Calculated properties

[G0W0@r²SCAN] K2Na4Ba3O6 (P-3m1): one-shot GW band gap = 4.43 eV
[r2SCAN] Al1 Ga1 Ni2 (Fm3̄m): theoretical density = 7.54 g/cm3, energy above the convex hull of competing phases = 21 meV atom⁻¹, cohesive energy (E_coh) = 4.44 eV per atom, density of states at the Fermi energy = 0.41 per eV per atom
[r2SCAN] Na2 O10 Ti5 (P2/m): bulk modulus B_0 = 128 GPa
[r2SCAN] C1 O3 Ti3 (P2₁/m): formation energy = -2.5 eV per atom
[r2SCAN] Ba1 Ir3 Rh3 Tb2 (P3̄m1): shear modulus = 48 GPa, Young's modulus = 130 GPa
[r²SCAN+rVV10] Al2 Mg1 Os3 Ru3 Si7 (P1̄): theoretical density = 8.51 g/cm3, energy above the convex hull of competing phases = 9 meV atom⁻¹, cohesive energy (E_coh) = 6.12 eV per atom
[r2SCAN] S4 Sc4 Se1 (P1̄): formation energy = -2.2 eV per atom
[vdW-DF3-opt2] Al2Ti2S7 (P-3m1), (0001) surface: work function φ = 7.2 eV
[r²SCAN+rVV10] Pb7LaGdTh7Cl48 (P3): formation energy = -2.2 eV per atom
[r2SCAN] Mn2RhTe2 (P-4m2) (remark: the magnetic order is undecided): magnetic moment per atom = 1.8 μB/atom
[HSE06] Ba3 Cu1 Na1 Te4 (R3m): calculated electronic band gap = 1.6 eV
[r²SCAN+U] Ca4 Fe1 Mo2 Ni1 O12 (P1̄): bulk modulus B_0 = 154 GPa